Simulation summary

r2SCAN meta-GGA run on La3Ni3In8 (No. 12) finished: plasma energy = 2.70 eV, square root of the mean-square Fermi velocity = 3.49 ×10⁵ m/s, resistivity–mean free path product (ρλ) = 25.9 ×10⁻¹⁶ Ω m², min. plasma freq. = 2.06 eV, ωp,max = 3.36 eV, ρλ along the most favorable axis = 17.1 ×10⁻¹⁶ Ω m²
r2SCAN meta-GGA run on Ti4Rh3 (R-3) finished: plasma energy = 2.88 eV, square root of the mean-square Fermi velocity = 2.33 ×10⁵ m/s, resistivity–mean free path product (ρλ) = 15.2 ×10⁻¹⁶ Ω m², min. plasma freq. = 2.61 eV, ωp,max = 3.36 eV, ρλ along the most favorable axis = 11.8 ×10⁻¹⁶ Ω m²
r2SCAN meta-GGA run on Mg7Zn2Al2 (No. 12) finished: plasma energy = 5.99 eV, square root of the mean-square Fermi velocity = 8.87 ×10⁵ m/s, resistivity–mean free path product (ρλ) = 12.9 ×10⁻¹⁶ Ω m², min. plasma freq. = 5.51 eV, ωp,max = 6.44 eV, ρλ along the most favorable axis = 11.4 ×10⁻¹⁶ Ω m²
r2SCAN meta-GGA run on Sr3NiSn3 (No. 12) finished: plasma energy = 2.66 eV, square root of the mean-square Fermi velocity = 4.18 ×10⁵ m/s, resistivity–mean free path product (ρλ) = 31.8 ×10⁻¹⁶ Ω m², min. plasma freq. = 1.78 eV, ωp,max = 3.46 eV, ρλ along the most favorable axis = 19.2 ×10⁻¹⁶ Ω m²